Calculated properties

| Crystal | Case | Theory | Remark | Result |
|---|---|---|---|---|
| a Si vacancy near the interface of pseudomorphic Si0.75Ge0.25 on Si(001) | 0.7 Å into the Si from interface 1, at a site bonded to 4 Si | hybrid DFT (HSE06) | one site in one model; a nearby site is lower; a lower state of another sort isn't counted; this method missed its lab check | vertical level above valence band of Si0.75Ge0.25 (charge 0 to -1) 0.68 eV; relaxation energy after the vertical transition (charge 0 to -1) 0.22 eV; vertical level above valence band of Si0.75Ge0.25 (charge -1 to 0) 0.31 eV; relaxation energy after the vertical transition (charge -1 to 0) 0.15 eV; mass-weighted displacement ΔQ between the charge states (0/-1) 3.5 amu^½ Å |
| Si_3≡Si• defect near the interface of SiO2 on Si-strained Si0.75Ge0.25(001) | 0.8 Å deep in Si0.75Ge0.25, measured from interface 2 | hybrid DFT (HSE06) | one site in one model; one charge is only metastable; this method failed its lab check on Si and SiC | vertical level above valence band of Si0.75Ge0.25 (charge +1 to 0) -0.10 eV; relaxation energy after the vertical transition (charge +1 to 0) 0.21 eV; mass-weighted displacement ΔQ between the charge states (+1/0) 2.1 amu^½ Å |